Task: estimate the hybrid DFT (HSE06) result for LaCo2Al2B (space group P4/mmm).
Answer: lowest optical-branch frequency at the BZ center (negative for an imaginary mode) 118.9 1/cm

Task: estimate the optB88-vdW result for Hg₂GeSiAs₄ (space group I4̄).
Answer: lowest optical-branch frequency at the BZ center (negative for an imaginary mode) 27.76 1/cm

Task: estimate the DFT-PBEsol result for HgPbSTe (space group Pmm2) (remark: doubtful: it relaxed to a cell whose proportions differ from the given one's by over 8%).
Answer: lowest optical-branch frequency at the BZ center (negative for an imaginary mode) -33.04 1/cm, direction-averaged optical dielectric constant 10.48 and n∞ (orientational average) 3.238

Task: estimate the hybrid DFT (HSE06) result for ZnW₆Si (space group Pm3̄).
Answer: lowest optical-branch frequency at the BZ center (negative for an imaginary mode) 124.4 1/cm

Task: estimate the DFT (r2SCAN) result for ZnCdMg₂O₄ (space group P4̄2m).
Answer: lowest optical-branch frequency at the BZ center (negative for an imaginary mode) 110.9 1/cm, direction-averaged optical dielectric constant 3.686 and n∞ (orientational average) 1.920

Task: estimate the DFT-PBEsol result for Zn₄HgTe₅ (space group I4̄m2) (sheared by +2.4% between the [100] and [001] axes).
Answer: lowest optical-branch frequency at the BZ center (negative for an imaginary mode) 25.00 1/cm

Task: estimate the PET-OMAD-S+D3(BJ) (machine-learned potential) result for tetragonal CHN (external pressure of 1.5 GPa).
Answer: lowest optical-branch frequency at the BZ center (negative for an imaginary mode) 251.5 1/cm

Task: estimate the DFT-PBEsol result for MoSiGe (space group P3₂12).
Answer: lowest optical-branch frequency at the BZ center (negative for an imaginary mode) 149.8 1/cm

Task: estimate the rVV10 result for bismuthinite (bismuth trisulfide) (-2.4% [001] uniaxial strain, lateral dimensions fixed).
Answer: lowest optical-branch frequency at the BZ center (negative for an imaginary mode) 18.86 1/cm

Q: What does EAM (force field) give for AuNi₅ (space group P4/mmm)?
A: The lowest optical-branch frequency at the BZ center (negative for an imaginary mode) is 68.08 1/cm.

Q: What does PET-OMat-S (machine-learned potential) give for SnPdYLi (space group F4̄3m)?
A: The lowest optical-branch frequency at the BZ center (negative for an imaginary mode) is 120.7 1/cm, the lattice thermal conductivity at 300 K, averaged over x, y and z is 3.722 W/m·K and the directionally averaged lattice thermal conductivity at 300 K without isotope scattering is 3.871 W/m·K.

Q: What does DFT (r2SCAN) give for NiIr₃ (space group R3̄m) (remark: doubtful)?
A: The lowest optical-branch frequency at the BZ center (negative for an imaginary mode) is 78.10 1/cm.

Q: What does HISS give for MgVO3 (space group Cmcm) (-1% uniaxial strain along [001])?
A: The lowest optical-branch frequency at the BZ center (negative for an imaginary mode) is 104.4 1/cm.

Task: estimate the DFT (r2SCAN) result for PbMnSc (space group P6₃/mmc).
Answer: lowest optical-branch frequency at the BZ center (negative for an imaginary mode) 53.58 1/cm

Q: What does SOGGA give for GaInZrY (space group F4̄3m)?
A: The lowest optical-branch frequency at the BZ center (negative for an imaginary mode) is 132.0 1/cm.

Q: What does PET-OMat-S (machine-learned potential) give for ZnMgS₂ (space group I4̄2d)?
A: The lowest optical-branch frequency at the BZ center (negative for an imaginary mode) is 97.37 1/cm.

Task: estimate the DFT (r2SCAN) result for Hg₃Cd₃Se₂S₄ (space group Cm).
Answer: lowest optical-branch frequency at the BZ center (negative for an imaginary mode) 23.24 1/cm

Q: What does DFT-PBEsol give for InCuZr (space group P6₃/mmc)?
A: The lowest optical-branch frequency at the BZ center (negative for an imaginary mode) is 58.17 1/cm, the ab-plane electron-phonon resistivity at 300 K is 29.11 μΩ·cm, the phonon contribution to the c-axis resistivity at 300 K is 43.36 μΩ·cm, the total EPC strength λ is 0.257 and the mean free path of electrons at 300 K is 8.815 nm.

Task: estimate the DFT-PBEsol result for Ca2Rh3Al (space group R-3m).
Answer: lowest optical-branch frequency at the BZ center (negative for an imaginary mode) 99.10 1/cm, ab-plane electron-phonon resistivity at 300 K 31.33 μΩ·cm, phonon contribution to the c-axis resistivity at 300 K 22.07 μΩ·cm, total EPC strength λ 0.360 and mean free path of electrons at 300 K 6.899 nm

Q: What does hybrid DFT (HSE06) give for InScCu2O2Te2 (space group P4mm) (at 5 GPa)?
A: The lowest optical-branch frequency at the BZ center (negative for an imaginary mode) is 47.42 1/cm.

Q: What does PET-MAD-S 1.6 (machine-learned potential) give for Mg₂Ca₄Sb₃As (space group Cm)?
A: The lowest optical-branch frequency at the BZ center (negative for an imaginary mode) is 63.81 1/cm.

Task: estimate the DFT (LDA) result for RhAlCl6 (space group C2).
Answer: lowest optical-branch frequency at the BZ center (negative for an imaginary mode) 120.5 1/cm

Q: What does DFT (r2SCAN) give for AlInLi₂SeS₃ (space group P1) ((001) in-plane biaxial strain of -0.8%)?
A: The lowest optical-branch frequency at the BZ center (negative for an imaginary mode) is 89.02 1/cm.

Task: estimate the DFT-PBEsol result for Mg3Hf2Ru (space group P4/mmm).
Answer: lowest optical-branch frequency at the BZ center (negative for an imaginary mode) 37.48 1/cm

Task: estimate the EAM (force field) result for CoPt2Ni (space group P2/m) (+1.2% biaxial strain in the (001) plane).
Answer: lowest optical-branch frequency at the BZ center (negative for an imaginary mode) 74.66 1/cm

Q: What does MACE-MPA-0+D3(BJ) (machine-learned potential) give for In₂Sr₂Si₂PN₅ (space group P1)?
A: The lowest optical-branch frequency at the BZ center (negative for an imaginary mode) is 63.20 1/cm.

Q: What does hybrid DFT (HSE06) give for RhAl3 (space group P63/mmc)?
A: The lowest optical-branch frequency at the BZ center (negative for an imaginary mode) is 88.67 1/cm.

Task: estimate the DFT (r2SCAN) result for europium disilicide (space group I4/mmm).
Answer: lowest optical-branch frequency at the BZ center (negative for an imaginary mode) 172.3 1/cm

Task: estimate the DFT-PBEsol result for Zn₂MgS₃ (space group P3m1) ((0001) in-plane biaxial strain of +1%).
Answer: lowest optical-branch frequency at the BZ center (negative for an imaginary mode) 60.46 1/cm

Q: What does hybrid DFT (HSE06) give for TaW3 (space group Immm) (-1% biaxial strain in the (001) plane)?
A: The lowest optical-branch frequency at the BZ center (negative for an imaginary mode) is 149.3 1/cm.

Task: estimate the PET-OMAD-S (machine-learned potential) result for SnAl₂ZnSb₄ (space group I4̄2m).
Answer: lowest optical-branch frequency at the BZ center (negative for an imaginary mode) 51.08 1/cm

Task: estimate the hybrid DFT (HSE06) result for La₂Cu₂Sb₂N (space group I4/mmm).
Answer: lowest optical-branch frequency at the BZ center (negative for an imaginary mode) 29.15 1/cm